According to r2SCAN+rVV10, single Ru atom on a pristine 2D InSe sheet, one monolayer thick and freestanding (in its most strongly bound position) has an atom–sheet distance, measured from the sheet's mid-plane of 0.00 Å, an atoms-in-molecules (AIM) charge on Ru of -0.53 e, a Ru magnetic moment (Hirshfeld) of 0.00 μB, a total spin magnetic moment of 0 μB, a minimum Ru–In separation of 2.71 Å and a minimum Ru–Se separation of 2.78 Å.
According to rev-vdW-DF2, the surface reaction CH$_{2}$CHC_ads → CHCHC_ads + H_ads on single-crystal Ru(10$\bar{1}$1) has a stretched C-H bond length in the TS geometry (bond breaking) of 1.57 Å, a ν$_{imag}$ of the transition state (magnitude, slab frozen) of 906 cm-1, a net Bader charge on the adsorbate in the activated complex of -0.85 e and a ZPE difference between transition state and initial state of -0.13 eV.
At the PBEsol ΔSCF on r2SCAN+rVV10 geometries level, an F atom (bonded to B; one of 3 alike) of intact adsorbed BF3 on silanol-terminated α-quartz SiO$_{2}$(0001) slab (geminal SiOH: 9.7 nm⁻²) (adsorbed at an areal density of 0.70/nm²) (remark: not checked against measurements) shows a F 1s XPS chemical shift referenced to the F atom bonded to B in the free BF$_{3}$ molecule of -2.93 eV.
According to ωB97M-V//ωB97X-D3(BJ), the gas-phase dissociation MgCl(SMe)⁺ → Mg(SMe)⁺ + Cl (remark: not checked against measurements) has an E$_{diss}$ at 0 K of 3.01 eV.
According to HISS, interstitial H in non-crystalline In-Zn oxide of metal ratio In:Zn = 1:3 (Fermi level at the conduction band minimum (CBM), statistics over 28 possible electron trap sites) (remark: a learned potential made the glass) has a percentage of sites favoring the +1 charge state energetically of 100 %.
At the r2SCAN-D4//ωB97X-D3(BJ) level, the gas-phase dissociative electron attachment e⁻ + SnMe2I → SnMeI⁻ + CH3 (remark: not checked against measurements) shows a thermodynamic threshold (T = 0 K) of -0.13 eV.
At the ωB97M-V//ωB97X-D3(BJ) (ωB97X-V for some structures) level, the initial complex formed between Ru(C$_{6}$H$_{6}$) and CH$_{3}$CH$_{2}$I in the gas phase before the oxidative-addition step that yields Ru(C$_{2}$H$_{5}$)(C$_{6}$H$_{6}$)I (triplet electronic state) (remark: not checked against measurements) shows an enthalpy relative to the separated reactants at 298 K of -86.8 kJ/mol.
At the r2SCAN+rVV10 level, amorphous HfO$_{2}$ with an initial OH density of 6.7 × 10¹⁴ cm⁻², after adsorbing 1.7 × 10¹⁴ HF cm⁻² (A = 1.20 nm² per surface cell) (remark: a rebuilt layer, which a real surface needn't reach; one patch of a glass that a learned potential made) shows an E$_{vac}$(modified) − E$_{vac}$(unmodified), each relative to the potential deep in the slab of 0.33 eV.
At the HSE06-D3(BJ)//r2SCAN+rVV10 level, the reaction GeCl4 → GeCl3* + Cl* (opening one of the surface's Si-Si bonds) on Si(100)-2×1:H, with a single H on every dimer atom (slab cell with a surface area of 1.18 nm²) (remark: r2SCAN+rVV10 missed its lab check on barriers; from a constrained structure, not a true saddle) shows an activation barrier relative to the adsorbed state of 1.54 eV and a transition-state energy relative to the separated reactants of 1.06 eV.
According to ωB97M-V//ωB97X-D3(BJ), dissociative electron capture by gaseous HOCl to give OH + Cl⁻ (remark: not checked against measurements) has a thermodynamic threshold (T = 0 K) of -1.21 eV.
According to r2SCAN-D4//ωB97X-D3(BJ), the gas-phase ion-pair formation e⁻ + GaBr3(SMe2) → GaBr3⁻ + Me2S⁺ + e⁻ (remark: not checked against measurements) has a thermodynamic threshold (T = 0 K) of 7.40 eV.
At the DFT-HSE06 level, the (321) twin boundary in rutile SnO2 (remark: not checked against measurements) shows a γ$_{GB}$ of 1.315 J/m2.
At the ωB97X-D3(BJ) level, gaseous AlBrI2 (name: bromodiiodoaluminium) shows a zero-point energy of 0.091 eV.
According to r2SCAN+rVV10//rev-vdW-DF2, dissociation of adsorbed IrCl(CO) into adsorbed Ir(CO) and an adsorbed Cl atom on Si-terminated IrSi(011) (axes b < a < c) (remark: the same calculation in rev-vdW-DF2 missed its lab check) has an E$_{a}$ from the adsorbed reactant of 0.52 eV.
At the DFT-r2SCAN level, an In atom (bonded to 5 O and 1 H; to 6 O without the defect; 2.07 Å from the defect) at an O vacancy holding two H (charge +2; as one H on metal and a hydroxyl; the missing O was bonded to 3 In and 1 Zn; nearest metals Zn at 1.9 Å, In at 2.1 Å, In at 2.2 Å, In at 2.4 Å and In at 3.6 Å) in amorphous 4:1:1 indium-gallium-zinc oxide (remark: such values missed their lab check, which had only other elements; a learned potential made the glass) shows a ¹¹⁵In nuclear quadrupole coupling constant (C_Q) of 108 MHz and a η$_{Q}$ of 0.65.
At the B2GP-PLYP-D3(BJ)//ωB97X-D3(BJ) level, dissociative electron capture by gaseous WI$_{5}$ to give WI$_{4}$ + I⁻ (remark: not checked against measurements) shows a thermodynamic threshold (T = 0 K) of -1.31 eV.